Calculated properties

amorphous mixed oxide of indium, gallium and zinc in the atomic proportions 1:2:1, In atom (neighbours O at 2.11, 2.14, 2.14, 2.14 and 2.34 Å; nearest metal Ga at 3.12 Å), defect-free, quenched sample 6 by LAK ΔSCF on r2SCAN geometries (remark: not checked against measurements; a learned potential made the glass) → core-level In 3d binding-energy shift (relative to its element's mean in the defect-free film) 0.22 eV
amorphous mixed oxide of indium, gallium and zinc in the atomic proportions 5:1:3, In atom (with a share of the trapped electrons; neighbours O at 2.10, 2.24, 2.25 and 2.33 Å; nearest metal Zn at 2.58 Å; 2.61 Å from the defect) at interstitial H (charge -1; as a hydroxyl; nearest metals In at 2.5 Å, In at 2.6 Å, In at 2.6 Å, Ga at 2.7 Å and Zn at 3.0 Å) by HSE06 ΔSCF on r2SCAN geometries (remark: not checked against measurements; a learned potential made the glass; it may ionize in a larger cell; metals trap two of the electrons, and in HSE06 such forms are almost never as stable as charge +1; without the cell's charged background, about 0.2 eV higher per unit of positive charge) → core-level In 3d binding-energy shift (relative to its element's mean in the defect-free film) -0.41 eV
In-Zn-O in the amorphous phase (In:Zn at. ratio 1:1), In atom (neighbours O at 2.09, 2.11, 2.22, 2.25, 2.27 and 2.47 Å; nearest metal Zn at 3.12 Å; 3.2 Å from the defect) at interstitial H (charge +1; as a hydroxyl; nearest metals In at 2.6 Å, Zn at 2.6 Å, In at 2.6 Å, In at 2.7 Å and In at 3.2 Å) by r2SCAN ΔSCF (remark: not checked against measurements; a learned potential made the glass; without the cell's charged background, about 0.2 eV higher per unit of positive charge) → core-level In 3d binding-energy shift (relative to its element's mean in the defect-free film) 0.18 eV
amorphous mixed oxide of indium, gallium and zinc in the atomic proportions 3:2:1, In atom (neighbours O at 2.09, 2.12, 2.21, 2.33 and 2.45 Å; H at 1.85 Å; nearest metal Zn at 3.10 Å; 1.85 Å from the defect) at interstitial H (charge -1; as H on metal; nearest metals In at 1.9 Å, In at 1.9 Å, Zn at 2.3 Å, In at 2.7 Å and Ga at 3.3 Å) by r2SCAN ΔSCF (remark: not checked against measurements; a learned potential made the glass; usually not the lowest form at this charge; without the cell's charged background, about 0.2 eV higher per unit of positive charge) → core-level In 3d binding-energy shift (relative to its element's mean in the defect-free film) 0.33 eV
amorphous In-Ga-Zn oxide (In:Ga:Zn = 4:1:1), In atom (neighbours O at 2.09, 2.11, 2.16 and 2.25 Å; H at 1.77 Å; nearest metal In at 3.21 Å; 1.77 Å from the defect) at interstitial H (charge -1; as H on metal; nearest metals In at 1.8 Å, Zn at 2.0 Å, In at 2.6 Å, Ga at 3.0 Å and Ga at 3.2 Å) by r2SCAN ΔSCF (remark: not checked against measurements; a learned potential made the glass; usually not the lowest form at this charge; without the cell's charged background, about 0.2 eV higher per unit of positive charge) → core-level In 3d binding-energy shift (relative to its element's mean in the defect-free film) 0.21 eV
In-Zn-O in the amorphous phase (In:Zn at. ratio 1:3), In atom (with a share of the trapped electrons; neighbours O at 2.16, 2.21, 2.25 and 2.45 Å; nearest metal In at 2.89 Å; 2.93 Å from the defect) at interstitial H (charge -1; as a hydroxyl; nearest metals Zn at 2.4 Å, Zn at 2.9 Å, In at 2.9 Å, Zn at 2.9 Å and In at 3.0 Å) by r2SCAN ΔSCF (remark: not checked against measurements; a learned potential made the glass; it may ionize in a larger cell; metals trap two of the electrons, and in HSE06 such forms are almost never as stable as charge +1; includes a lasting rearrangement of the glass; without the cell's charged background, about 0.2 eV higher per unit of positive charge) → core-level In 3d binding-energy shift (relative to its element's mean in the defect-free film) -0.60 eV
In-Zn-O in the amorphous phase (In:Zn at. ratio 2:1), In atom (with a share of the trapped electrons; neighbours O at 2.14, 2.16, 2.21 and 2.26 Å; nearest metal In at 3.22 Å; 2.03 Å from the defect) at an O vacancy with one H 4.4 Å away (charge -1; as H on metal; the missing O was bonded to 2 In and 2 Zn; the metals nearest to the vacant site are In at 1.8 Å, In at 2.0 Å, Zn at 2.2 Å, Zn at 3.2 Å and In at 3.5 Å) by LAK ΔSCF on r2SCAN geometries (remark: not checked against measurements; a learned potential made the glass; the structure isn't a minimum in HSE06; it may ionize in a larger cell; metals trap two of the electrons, and in HSE06 such forms are almost never as stable as charge +1; without the cell's charged background, about 0.2 eV higher per unit of positive charge) → core-level In 3d binding-energy shift (relative to its element's mean in the defect-free film) -0.44 eV
indium monophosphide, In-site Cd adjacent to P-site Se (Cd(In)–Se(P)), charge 0, atom: In with 3 P at 2.54 Å and 1 Se at 2.68 Å, 2.7 Å from the defect by PBEsol ΔSCF on r2SCAN geometries (remark: such values missed their lab check, which had only other elements; one k-point can split like atoms by about 0.3 eV) → core-level In 3d binding-energy shift (relative to the perfect crystal) 0.24 eV
amorphous In-Ga oxide (In:Ga = 2:1), In atom (neighbours O at 2.04, 2.06, 2.09, 2.17 and 2.54 Å; nearest metal Ga at 3.10 Å; 2.18 Å from the defect) at an O vacancy (charge +2; the missing O was bonded to 4 In; nearest metals In at 2.1 Å, In at 2.2 Å, In at 2.4 Å, In at 2.7 Å and In at 3.2 Å) by r2SCAN ΔSCF (remark: not checked against measurements; a learned potential made the glass; without the cell's charged background, about 0.2 eV higher per unit of positive charge) → core-level In 3d binding-energy shift (relative to its element's mean in the defect-free film) 0.33 eV
amorphous In2O3, nearest metal to an H on metal at an O vacancy holding one H (charge -1; with two electrons trapped on metals) by HSE06 ΔSCF on r2SCAN geometries (remark: not checked against measurements; a learned potential made the glass; without the cell's charged background, about 0.2 eV higher per unit of positive charge; most sites may ionize in a larger cell; some sites aren't minima in HSE06; some sites include a lasting rearrangement of the glass; most sites are probably less stable than at charge +1) → core-level In 3d binding-energy shift (relative to its element's mean in the defect-free film, mean over 9 sites where that is In) -0.10 eV, core-level In 3d binding-energy shift (relative to its element's mean in the defect-free film, lowest of 9 sites where that is In) -0.44 eV, core-level In 3d binding-energy shift (relative to its element's mean in the defect-free film, highest of 9 sites where that is In) 0.21 eV, core-level In 3d binding-energy shift (relative to its element's mean in the defect-free film, mean over the 4 sites where it's bonded to 4 O and 1 H) 0.02 eV, core-level In 3d binding-energy shift (relative to its element's mean in the defect-free film, mean over the 4 sites where it's bonded to 5 O and 1 H) -0.22 eV
amorphous mixed oxide of indium, gallium and zinc in the atomic proportions 2:1:1, In atom (with a share of the trapped electrons; neighbours O at 2.06, 2.14 and 2.16 Å; nearest metal Ga at 2.66 Å; 1.77 Å from the defect) at an O vacancy with one H 2.3 Å away (charge -1; as H on metal; the missing O was bonded to 1 In, 1 Ga and 1 Zn; the metals nearest to the vacant site are Ga at 1.6 Å, In at 1.8 Å, Zn at 2.6 Å, Zn at 2.9 Å and Ga at 3.4 Å) by HSE06 ΔSCF on r2SCAN geometries (remark: not checked against measurements; a learned potential made the glass; metals trap two of the electrons, and in HSE06 such forms are almost never as stable as charge +1; without the cell's charged background, about 0.2 eV higher per unit of positive charge) → core-level In 3d binding-energy shift (relative to its element's mean in the defect-free film) -0.46 eV
amorphous In-Ga-Zn oxide (In:Ga:Zn = 2:3:1), In atom (with a share of the trapped electrons; neighbours O at 2.12, 2.19, 2.32 and 2.59 Å; nearest metal Ga at 2.76 Å; 2.91 Å from the defect) at interstitial H (charge -1; as a hydroxyl; nearest metals In at 2.6 Å, In at 2.7 Å, In at 2.7 Å, In at 2.8 Å and In at 2.9 Å) by r2SCAN ΔSCF (remark: not checked against measurements; a learned potential made the glass; it may ionize in a larger cell; metals trap two of the electrons, and in HSE06 such forms are almost never as stable as charge +1; includes a lasting rearrangement of the glass; without the cell's charged background, about 0.2 eV higher per unit of positive charge) → core-level In 3d binding-energy shift (relative to its element's mean in the defect-free film) -0.62 eV
amorphous mixed oxide of indium, gallium and zinc in the atomic proportions 1:1:4, In atom (with a share of the trapped electrons; neighbours O at 2.10, 2.17, 2.25 and 2.38 Å; nearest metal In at 2.81 Å; 2.42 Å from the defect) at an O vacancy holding one H (charge -1; as H on metal; the missing O was bonded to 1 In, 1 Ga and 2 Zn; nearest metals Ga at 1.9 Å, Zn at 2.1 Å, In at 2.4 Å, Zn at 2.6 Å and In at 3.3 Å) by r2SCAN ΔSCF (remark: not checked against measurements; a learned potential made the glass; it may ionize in a larger cell; metals trap two of the electrons, and in HSE06 such forms are almost never as stable as charge +1; without the cell's charged background, about 0.2 eV higher per unit of positive charge) → core-level In 3d binding-energy shift (relative to its element's mean in the defect-free film) -0.79 eV
In-Ga-O in the amorphous phase (In:Ga at. ratio 1:5), In atom (with a share of the trapped electrons; neighbours O at 2.09, 2.18, 2.23 and 2.42 Å; nearest metal Ga at 2.58 Å; 3.24 Å from the defect) at an O vacancy holding one H (charge -1; as H on metal; the missing O was bonded to 3 Ga; nearest metals Ga at 1.7 Å, Ga at 1.8 Å, Ga at 2.2 Å, In at 3.2 Å and Ga at 3.4 Å) by LAK ΔSCF on r2SCAN geometries (remark: not checked against measurements; a learned potential made the glass; metals trap two of the electrons, and in HSE06 such forms are almost never as stable as charge +1; without the cell's charged background, about 0.2 eV higher per unit of positive charge) → core-level In 3d binding-energy shift (relative to its element's mean in the defect-free film) -0.30 eV
In-Zn-O in the amorphous phase (In:Zn at. ratio 5:1), In atom (neighbours O at 2.11, 2.12, 2.17, 2.24 and 2.39 Å; H at 1.81 Å; nearest metal In at 3.29 Å; 1.81 Å from the defect) at interstitial H (charge -1; as H on metal; nearest metals In at 1.8 Å, In at 2.1 Å, In at 2.8 Å, In at 3.1 Å and In at 3.2 Å) by LAK ΔSCF on r2SCAN geometries (remark: not checked against measurements; a learned potential made the glass; usually not the lowest form at this charge; without the cell's charged background, about 0.2 eV higher per unit of positive charge) → core-level In 3d binding-energy shift (relative to its element's mean in the defect-free film) -0.40 eV
amorphous mixed oxide of indium, gallium and zinc in the atomic proportions 10:1:1, In atom (with a share of the trapped electrons; neighbours O at 2.07, 2.13 and 2.13 Å; H at 2.34 Å; nearest metal In at 2.97 Å; 1.66 Å from the defect) at an O vacancy with one H 3.6 Å away (charge -1; as H on metal; the missing O was bonded to 3 In and 1 Zn; the metals nearest to the vacant site are In at 1.7 Å, In at 2.0 Å, In at 2.3 Å, In at 3.5 Å and In at 3.9 Å) by LAK ΔSCF on r2SCAN geometries (remark: not checked against measurements; a learned potential made the glass; it may ionize in a larger cell; metals trap two of the electrons, and in HSE06 such forms are almost never as stable as charge +1; without the cell's charged background, about 0.2 eV higher per unit of positive charge) → core-level In 3d binding-energy shift (relative to its element's mean in the defect-free film) -0.32 eV